Task: estimate the HSE06 on r2SCAN geometries result for an H atom (neighbours Ga at 1.60 Å (which has 3 O), Zn at 1.87 Å (4 O), In at 2.44 Å (4 O); nearest O at 2.63 and 2.65 Å) at an O vacancy holding one H (charge 0; as H on metal; the missing O was bonded to 1 In, 1 Ga and 1 Zn; nearest metals Ga at 1.7 Å, Zn at 2.2 Å, In at 2.3 Å, Ga at 2.8 Å and Ga at 3.3 Å) in low-density amorphous InGaZnO4 (5.53 g/cm³) (remark: not checked against measurements; a learned potential made the glass; it may ionize in a larger cell; this form is never the stable one in HSE06).
Answer: isotropic ¹H hyperfine coupling 19 MHz, principal ¹H hyperfine value (smallest in size) 12.1 MHz, principal ¹H hyperfine value (middle in size) 12.4 MHz and principal ¹H hyperfine value (largest in size) 32.4 MHz

Q: What does r2SCAN give for an H atom (neighbours Ga at 1.62 Å (which has 3 O), Ga at 1.75 Å (4 O); nearest O at 2.53 and 2.58 Å) at an O vacancy with one H 3.6 Å away (charge 0; as H on metal; the missing O was bonded to 2 Ga and 1 Zn; the metals nearest to the vacant site are Ga at 1.6 Å, Ga at 1.8 Å, Zn at 2.1 Å, Ga at 3.2 Å and Ga at 3.3 Å) in amorphous oxide of Ga and Zn in the atomic ratio 2:1 (remark: not checked against measurements; a learned potential made the glass; this form is never the stable one in HSE06)?
A: The isotropic ¹H hyperfine coupling is 1.3 MHz, the principal ¹H hyperfine value (smallest in size) is 0.4 MHz, the principal ¹H hyperfine value (middle in size) is 0.8 MHz and the principal ¹H hyperfine value (largest in size) is 2.8 MHz.